Calculated properties

| Compound | Space group | System | Theory | Remark | Result |
|---|---|---|---|---|---|
| 2H-copper scandium oxide | P63/mmc, no. 194 | - | PBE | doubtful | hole eff. mass (directional harmonic avg.) 2.186 m_e |
| lead dioxide | - | two-dimensional structure | PBE | - | mean 2D Young's modulus 72.91 N/m |
| Al2InN6Sc3 | P3m1, no. 156 | - | SevenNet-0 (machine-learned potential) | - | minimum optical phonon frequency ω_min at the Γ point (imaginary modes negative) 63.29 cm-1 |
| Ag2InSn | Cmmm, no. 65 | biaxially strained by -2% in the (010) plane | r2SCAN+rVV10 | doubtful | electronic density of states near the Fermi level (within about 0.2 eV) 0.262 states/eV per atom; average Fermi velocity 11.87 10⁵ m/s |